First-principles data

With PBE+D3(BJ), we obtain for TiHf₃Se₈ in P2/m a lattice constant a of 6.336 Å, a lattice constant b of 3.669 Å and a lattice constant c of 12.03 Å. Calculations on phosphorus incorporated on the boron sublattice (P_B) in Ru₃YB₂ in P6/mmm (16.7% P doping) with DFT (r2SCAN) yield a lattice constant a of 5.532 Å, a lattice constant c of 3.060 Å, a mean distance from the doped site to its 6 nearest neighbours of 2.296 Å and a change in volume per atom of 3.190 %. With DFT-PBEsol, we obtain for Ti₂CN in R-3m a lattice constant a of 3.003 Å and a lattice constant c of 14.75 Å. In the lab, Ga2Pt (Fm-3m) shows a = 5.923 Å (cubic). With DFT-PBEsol, we obtain for fluorite-type Ga₂Pt in Fm-3m a lattice constant a of 5.930 Å. With DFT-PBEsol, we obtain for a sheet of Ge3H a lattice constant a of 4.021 Å and a height between the outermost atoms of 10.37 Å. Calculations on zinc incorporated on the aluminum sublattice (Zn_Al) (site 1 of 7) in Al₇AsSb₆ in R3m (14.3% Zn doping) with DFT (r2SCAN) yield a lattice constant a of 4.284 Å, a lattice constant c of 74.94 Å, a mean distance from the doped site to its 4 nearest neighbours of 2.658 Å and a change in volume per atom of -0.775 %. With DFT-PBE, we obtain for arsenic incorporated on the sulfur sublattice (As_S) in GaLiS₂ in I-42d (1 out of 16) a lattice constant a of 5.662 Å, a lattice constant c of 10.51 Å, a mean distance from the doped site to its 4 nearest neighbours of 2.554 Å and a change in volume per atom of 1.350 %. With DFT-PBE, we obtain for B substituting for Si in SnSiGe2 in R3m (1 in 7) a lattice constant a of 4.104 Å, a lattice constant c of 20.50 Å, a mean distance from the doped site to its 4 nearest neighbours of 2.187 Å and a change in volume per atom of -3.589 %.